DFT results

| compound | symmetry | case | functional | remark | result |
|---|---|---|---|---|---|
| (0001) rhombohedral CuRh₄Sc₃ surface | R-3m | top layer half a layer of Cu, then Rh | r²SCAN | - | Δz of surface Cu (positive away from the slab center) -0.23 Å |
| Ag2SnTeSe2 | Cmc21 | Sb on Sn's site | r2SCAN+rVV10 with HSE06 band edges | - | emission linewidth at 300 K for electron capture by the +1 charge state 0.23 eV |
| perovskite BaZrS3 | Pnma | (010) surface, ending in S over Zr and, on the other side, ending in BaS over S | r2SCAN+rVV10 | - | averaged surface energy E_surf 0.75 J/m²; occupied surface-state energy relative to the VBM 0.96 eV; average isotropic surface stress (positive = tensile) 0.9 N/m |
| (110) cubic Ta₂Ca₂O₆F surface | Fd-3m | top layer half a layer of O, then half a layer of CaTa, half a layer of O and CaTaO₂F | r²SCAN | - | Δz of surface O (positive away from the slab center) -0.13 Å |
| (100) tetragonal RuGaSbO₆ surface | P4₂nm | top layer O (out of 3 O), then 2 O (out of 3 O) and GaRuSb | r²SCAN | - | specific surface energy 1.72 J/m² |
| orthorhombic ordered Mg₀.₂₅Cd₀.₇₅O | Pmmm | substitutional vanadium impurity at the magnesium site | r2SCAN with HSE06 band edges | further charges may be stable; Its formation energy is below zero at every Fermi level, so either the crystal takes up this defect in bulk, or a competing phase that would limit it isn't listed | number of unpaired electrons (q = +3) 0.00; number of unpaired electrons (q = +2) 1 |
| Sr2TmSbO6 | P21/c | (10-1) surface, ending in O over O and O, from the bulk band edges | r²SCAN | 4f levels left out | CBM depth below vacuum 1.78 eV |
| triclinic Ca₅Ge₃O₁₁ | P-1 | germanium interstitial | r2SCAN with HSE06 band edges | further charges may be stable | zero-phonon line energy E_ZPL for capture of an electron by the defect with charge +4 3.16 eV; Franck–Condon relaxation energy on electron trapping by the +4 charge state 1.75 eV; avg. phonon energy (e⁻ capture at q = +4) 31 meV; lower bound on the electron–phonon coupling strength (Huang–Rhys S) for electron capture at defect charge +4 56.3; classical CC-diagram barrier to nonradiative electron trapping by a defect of charge +4 0.28 eV; vertical emission energy for radiative electron capture by the +4 state 1.41 eV |
| (110) full-Heusler TiRu₂Si surface | - | top layer TiRu2Si, then TiRu2Si, from the bulk band edges | r²SCAN | - | CBM depth below vacuum 3.88 eV |
| Ni₀.₂₅Cu₀.₇₅WO₄ | P2/c | random solid solution | r2SCAN+U | The cell didn't keep the structure that is given, since it was strained by 5%, so its values are those of a distorted form | average magnitude of the local Cu spin moment (atomic spheres) 0.69 μ_B; average magnitude of the local Ni spin moment (atomic spheres) 1.70 μ_B |
| alpha-HgS | - | substitutional lanthanum impurity at the mercury site, at the chemical potential limit most favorable to the defect | r2SCAN+rVV10 with HSE06 band edges | - | formation energy with the Fermi level at midgap 1.01 eV |
| Gd5Lu3O12 | I212121 | neutral Lu vacancy, site 4a at 0.53 0 0.25, Lu-rich | r²SCAN | - | E_f 13.67 eV |